Simulation summary

Crystal; Space group; measured; Theory; Result
CsScW₂O₈; P3̄m1, #164; -; r2SCAN meta-GGA; "density 4.65 g cm⁻³; energy above the convex hull of competing phases 5 meV/atom; cohesive energy E_c 6.32 eV per atom"
NdAl₃C₃; P6₃/mmc, #194; -; r2SCAN meta-GGA; "density 4.71 g cm⁻³; total DOS at the Fermi energy 0.05 per eV per atom"
Li3TaMoN4; R3m; -; r2SCAN meta-GGA; "density 6.83 g cm⁻³; cohesive energy E_c 5.07 eV per atom; total DOS at the Fermi energy 0.148 per eV per atom"
CuIn; P6/mmm; -; r2SCAN meta-GGA; "density 8.08 g cm⁻³; energy above the convex hull of competing phases 0 meV/atom; cohesive energy E_c 3.20 eV per atom; total DOS at the Fermi energy 0.30 per eV per atom"
Pb₂BiTe₄; R3̄m, #166; -; r2SCAN meta-GGA; "density 7.55 g cm⁻³; energy above the convex hull of competing phases 76 meV/atom; cohesive energy E_c 2.74 eV per atom; total DOS at the Fermi energy 0.53 per eV per atom"
KAgF₂; R3̄m, #166; -; r2SCAN meta-GGA; "density 4.64 g cm⁻³; cohesive energy E_c 3.39 eV per atom"
ZrSiTe; P4/nmm, #129; density 6.309 g/cm³ (tetragonal, X-ray density from lattice parameters); DFT (PBE); "density 5.86 g cm⁻³; energy above the convex hull of competing phases -37 meV/atom; cohesive energy E_c 5.21 eV per atom; total DOS at the Fermi energy 0.25 per eV per atom"
wurtzite-stannite Cu₂ZnGeS₄; -; density 4.35 g/cm³ (orthorhombic wurtz-stannite, calculated from X-ray cell); r2SCAN meta-GGA; "density 4.41 g cm⁻³; energy above the convex hull of competing phases 0 meV/atom; cohesive energy E_c 3.68 eV per atom"
Li2Mg3S4; R-3m; -; r2SCAN meta-GGA; "density 2.38 g cm⁻³; energy above the convex hull of competing phases 19 meV/atom; cohesive energy E_c 3.84 eV per atom"
Ce₄H(NH₂)₃N₄; Cm, #8; -; DFT (PBEsol); density 5.74 g cm⁻³
KCa(CO₃)F; P6̄m2, #187; -; r2SCAN meta-GGA; "density 2.64 g cm⁻³; energy above the convex hull of competing phases 0 meV/atom; cohesive energy E_c 5.47 eV per atom"
PdAuZnGa; P4/nmm, #129; -; DFT (PBE); "density 11.60 g cm⁻³; energy above the convex hull of competing phases 75 meV/atom; cohesive energy E_c 2.98 eV per atom; total DOS at the Fermi energy 0.36 per eV per atom"
Li₈HgCd₃Cl₁₆; Pm, #6; -; r2SCAN+rVV10; "density 3.37 g cm⁻³; energy above the convex hull of competing phases 30 meV/atom; cohesive energy E_c 3.12 eV per atom"
KLaO₂; R3̄m, #166; density 4.68 g/cm³ (α-NaFeO2 type, powder, directly measured, not X-ray density); r2SCAN meta-GGA; "density 4.70 g cm⁻³; energy above the convex hull of competing phases -112 meV/atom; cohesive energy E_c 5.48 eV per atom"
Mg₄TeSe₂S; P4̄m2, #115; -; r2SCAN+rVV10; "density 3.22 g cm⁻³; energy above the convex hull of competing phases 48 meV/atom; cohesive energy E_c 3.65 eV per atom"
K₂LuYO₄; P2/m, #10; -; r2SCAN meta-GGA; "density 5.40 g cm⁻³; cohesive energy E_c 5.70 eV per atom"
HfNCl; R3̄m, #166; -; r2SCAN+D4; "density 7.35 g cm⁻³; energy above the convex hull of competing phases -158 meV/atom"
Y₂O₂S; Amm2, #38; Y2O2S (hexagonal, P-3m1): density 4.9 g/cm³; r2SCAN meta-GGA; "density 4.54 g cm⁻³; energy above the convex hull of competing phases 98 meV/atom; cohesive energy E_c 6.79 eV per atom"
CaCuSi; P6₃/mmc, #194; -; r2SCAN meta-GGA; "density 3.63 g cm⁻³; energy above the convex hull of competing phases 12 meV/atom; cohesive energy E_c 3.97 eV per atom; total DOS at the Fermi energy 0.62 per eV per atom"
Sr(OH)Cl; P6₃mc, #186; -; r2SCAN meta-GGA; "density 3.13 g cm⁻³; energy above the convex hull of competing phases -49 meV/atom; cohesive energy E_c 4.42 eV per atom"
CsNa2BO3; Pmmn; -; r2SCAN meta-GGA; "density 3.93 g cm⁻³; energy above the convex hull of competing phases -18 meV/atom; cohesive energy E_c 4.63 eV per atom"
low-pressure Mg₃BN₃; -; density 2.39 g/cm³ (hexagonal, Mg3BN3(I), low-pressure phase); r2SCAN meta-GGA; "density 2.41 g cm⁻³; energy above the convex hull of competing phases 16 meV/atom; cohesive energy E_c 4.71 eV per atom"
Er₂Co₂Pb; Cmmm, #65; -; r2SCAN meta-GGA; "density 10.57 g cm⁻³; total DOS at the Fermi energy 0.277 per eV per atom"
KLaSe₂; R3̄m, #166; -; r2SCAN meta-GGA; "density 4.30 g cm⁻³; energy above the convex hull of competing phases -124 meV/atom; cohesive energy E_c 4.57 eV per atom"